First-principles data

Task: estimate the r2SCAN result for SrMg3SiN4 (space group I41/a, No. 88).
Answer: field gradient Vzz (Sr) 9.53 ×10²¹ V/m², field gradient's asymmetry (Sr) 0.73, quadrupole coupling size (Sr) 70.3 MHz, highest NQR line (Sr) 11.2 MHz, field gradient Vzz (Si) 1.52 ×10²¹ V/m² and field gradient's asymmetry (Si) 0.55

Task: estimate the r2SCAN result for NiAs-type titanium monoantimonide.
Answer: field gradient Vzz (Ti) -5.84 ×10²¹ V/m², field gradient's asymmetry (Ti) 0.03, quadrupole coupling size (Ti) 34.9 MHz, highest NQR line (Ti) 7.47 MHz, field gradient Vzz (Sb) 3.49 ×10²¹ V/m² and field gradient's asymmetry (Sb) 0.01

Q: What does r2SCAN give for Sr3ScAl2O8 (space group C2/c, No. 15)?
A: The field gradient Vzz (Sc) is 4.26 ×10²¹ V/m², the field gradient's asymmetry (Sc) is 0.45, the quadrupole coupling size (Sc) is 22.6 MHz, the highest NQR line (Sc) is 4.75 MHz, the field gradient Vzz (Al) is -0.76 ×10²¹ V/m² and the field gradient's asymmetry (Al) is 0.28.

Q: What does r2SCAN give for Fe2MnAl (space group P4mm, No. 99)?
A: The field gradient Vzz (Mn) is -0.41 ×10²¹ V/m², the field gradient's asymmetry (Mn) is 0.00, the quadrupole coupling size (Mn) is 3.26 MHz, the highest NQR line (Mn) is 0.978 MHz, the field gradient Vzz (Al) is -0.82 ×10²¹ V/m² and the field gradient's asymmetry (Al) is 0.00.